DFT results

Crystal & Symmetry & Functional & Result \\
\hline
NaCuZnF6 & P-31c & DFT-r2SCAN & electron effective mass in the ab plane 27 m0 \\
C10H12ClNO2 & P-1 & r2SCAN+rVV10 & heat of formation -0.24 eV/atom \\
NbSeS & P-6m2 & r2SCAN+rVV10 & per-atom electron population of the occupied Nb(4d) states 4.0; per-atom electron population of the occupied Se(4p) states 4.3; centre of gravity of the occupied Se 4p states with respect to the Fermi energy -2.91 eV; per-atom electron population of the occupied S(3p) states 4.4; centre of gravity of the occupied S 3p states with respect to the Fermi energy -3.25 eV \\
cobalt carbodiimide & P63/mmc & DFT-r2SCAN & first-order pressure coefficient of the electronic gap -29.2 meV/GPa; computed V(dE_g/dV) 3.17 eV; computed logarithmic volume derivative of the minimum direct bandgap 3.28 eV; logarithmic volume derivative of the magnetic moment 0.20; B 109 GPa \\
Sr7CaTi8O24 & Pm-3m & DFT-r2SCAN & electron DOS effective mass 2.3 m0; CB effective density of states at 300 K 8.8e+19 cm^-3; ΔE to next CB 0.00 eV; hole mass 1.9 m0; DOS effective mass m*_DOS (holes) 5.2 m0; effective DOS Nv (T = 300 K) 3e+20 cm^-3 \\
Ge5F12 & P21/c & r2SCAN+rVV10 & first-order pressure coefficient of the electronic gap -18.3 meV/GPa; computed V(dE_g/dV) 0.36 eV; computed logarithmic volume derivative of the minimum direct bandgap 0.19 eV; B 19.9 GPa \\
NbRhP2 & Pnma & DFT-r2SCAN & density of states at the Fermi energy 0.37 per eV per atom \\
Na3U2TiS6 & C2/m & DFT-r2SCAN & total magnetic moment per atom 0.58 μ_B/atom \\